Computed values

## USiS (P4/nmm), (100) surface, 3.7 Å film
GGA-PBEsol results
net moment: 0.84 μB per atom

## Ti3VFe4 (P4/mmm), (110) surface, 6.1 Å film
GGA-PBEsol results
net moment: 0.12 μB per atom

## TiMnO4 (I-4m2), (100) surface, 7.4 Å film
vdW-DF-C09 results
net moment: 0.50 μB per atom

## Hf4Fe (I4/m), (100) surface, 11.5 Å film
HISS results
net moment: 0.11 μB per atom

## monoclinic VPd2NiGe2(001) (P21/m), d_slab = 7.2 Å
PBEsol+SOC results
net moment: 0.29 μB per atom

## cubic V4SiSe8 (F-43m)
r²SCAN results
net moment: 0.31 μB per atom

## MnNi3 (I4/mmm)
GGA-PBEsol results
remark: not the ground state; doubtful
net moment: 1.04 μB per atom
lab value: MnNi3 (Cu3Au type (L1_2), Pm-3m): saturation moment per atom 1.02 μB

## MnFe2Ga (Fm-3m)
GGA-PBEsol results
remark: not the ground state
net moment: 0.51 μB per atom

## BaFeO6I (P312), (11-20) surface, 5.2 Å film
r²SCAN results
remark: not the ground state
net moment: 0.33 μB per atom

## trigonal SrVZnF6(11-20) (P312), d_slab = 8.1 Å
GGA-PBEsol results
net moment: 0.33 μB per atom

## Mn2ZnC (R-3m), (11-20) surface, 7.0 Å film
GGA-PBEsol results
net moment: 1.04 μB per atom

## monoclinic Hf2CoNi6 (C2/m)
r²SCAN results
net moment: 0.25 μB per atom

## PbCuF4 (C2/m), (010) surface, 11.5 Å film
GGA-PBEsol results
net moment: 0.17 μB per atom

## L12 CrNi3
GGA-PBEsol results
net moment: 0.54 μB per atom

## CrRh (P4/mmm), (110) surface, 11.1 Å film
r²SCAN results
net moment: 1.62 μB per atom

## monoclinic CeNbO4 (C2/c)
HSE results
net moment: 0.17 μB per atom

## Fe2Co3Pd3 (P-1)
HISS results
net moment: 1.64 μB per atom

## monoclinic NdH2O2Cl (P21/m)
TASK results
net moment: 0.50 μB per atom

## hexagonal NpPd3(0001) (P63/mmc), d_slab = 16.5 Å
LDA results
net moment: 0.84 μB per atom

## tetragonal RuCoNiAl(100) (I-4m2), d_slab = 5.4 Å
GGA-PBEsol results
net moment: 0.60 μB per atom

## monoclinic CoPtAl6 (Cm)
GGA-PBEsol results
net moment: 0.11 μB per atom

## orthorhombic ThCrS3(100) (Pnma), d_slab = 7.1 Å
r²SCAN results
remark: not the ground state
net moment: 0.80 μB per atom

## HfZr2Ag, (110) film, about 9 Å thick, with Ti for the outermost Zr
r²SCAN results
net moment: 0.40 μB per atom

## monoclinic Ni5Pt3Pd6Al2 (C2)
HSE results
remark: doubtful
net moment: 0.34 μB per atom

## monoclinic Hf2VS4Te2 (C2/m), ultrathin sheet, 2L
BEEF-vdW results
net moment: 0.17 μB per atom

## HfVS2TeSe, sheet
r²SCAN results
net moment: 0.20 μB per atom

## tetragonal Fe2PdNi(100) (I4/mmm), d_slab = 7.2 Å
HSEsol results
remark: doubtful: the cells may be in different spin or electronic states, so their differences needn't come from the stated change
net moment: 1.88 μB per atom

## PbFCl-type GdOCl
r²SCAN results
net moment: 2.33 μB per atom

## rhombohedral RbEuS2(11-20) (R-3m), d_slab = 4.1 Å
TM results
net moment: 1.50 μB per atom

## L10 FeNi
LDA results
net moment: 1.55 μB per atom
lab value: Fe0.5Ni0.5 (alloy, Fm-3m): saturation moment per atom 1.56 μB (single crystal, 300 K, disordered, volume magnetization)

## CrAl3, (0001) thin film, ca. 9 Å thick, outermost aluminum exchanged for zinc
MS0 results
net moment: 0.91 μB per atom

## FeGaAl (I4mm), (100) surface, 12.1 Å film
GGA-PBEsol results
net moment: 0.16 μB per atom